{"compound": "titanium substituting for indium together with added hydrogen near the amorphous HfO₂/amorphous In₂O₃ interface", "system": "3.0 Å into the a-In₂O₃ from interface 1", "method": "DFT (r2SCAN)", "remark": "one site in one model; not checked against measurements", "binding energy (positive if bound) relative to interstitial H 4.9 Å into the amorphous In2O3 (Fermi level at the VBM of amorphous In2O3) [eV]": -0.37, "binding energy (positive if bound) relative to interstitial H 4.9 Å into the amorphous In2O3 (Fermi level at mid-gap of amorphous In2O3) [eV]": -0.15, "binding energy (positive if bound) relative to interstitial H 4.9 Å into the amorphous In2O3 (Fermi level at the CBM of amorphous In2O3) [eV]": -0.15}